First-principles data

Zr3TiO8 (P-43m) by HSE12 (remark: doubtful) → conduction-band effective mass 2.48 mₑ
Sr3Pb3N2Bi2 (P-3m1) by r²SCAN (remark: doubtful: the gap is so narrow that the bands may be crossed or inverted) → calculated lowest direct band-gap energy E_dir 0.090 eV
Mg3AuIn2 (P4/mmm, no. 123) by GGA-PBEsol → D(E) averaged from about 0.2 eV below to about 0.2 eV above EF 0.359 states/eV per atom
Hf3IrAu2Al3 (P-62m, no. 189), at 12 GPa by LAK → 589 nm reflectivity 49.20 %, index of refraction n for 589 nm light 3.223, extinction coefficient κ (λ = 589 nm) 2.747, index of refraction n for 193 nm light 1.938, extinction coefficient κ (λ = 193 nm) 1.967
C4H12Br6O4Ta2 (P-1, no. 2), at 1 GPa by r²SCAN+D3(BJ) (remark: doubtful) → conduction-band effective mass 6.62 mₑ
Nb2S5 (Pmma, no. 51) by r²SCAN → D(E) averaged from about 0.4 eV below to about 0.4 eV above EF 0.460 states/eV per atom
HgInBr4 (P-1, no. 2) by r²SCAN+rVV10 → volume per atom 33 Å³/atom
U2RuGa8 (P4/mmm, no. 123), +2.4% [001] uniaxial strain by mBEEF (remark: not the ground state; doubtful) → magnetic moment 0.4 μ_B/atom
CoNi2 (C2/m, no. 12) by GGA-PBEsol → E_f 0.0 eV per atom
Cu3Au-type PdCu3, +1% [001] uniaxial strain by mBEEF → D(E) averaged from about 0.2 eV below to about 0.2 eV above EF 0.373 states/eV per atom, avg. Fermi velocity vF 7.126 10⁵ m/s
NbZn2Ge (P4/mmm) by RPA@r²SCAN (remark: doubtful: it includes the strain energy of another functional's geometry) → E_f -0.1 eV per atom
Ta2VPd12 (I4/m, no. 87) by mBEEF (remark: doubtful: it includes the strain energy of another functional's geometry) → E_f -0.4 eV per atom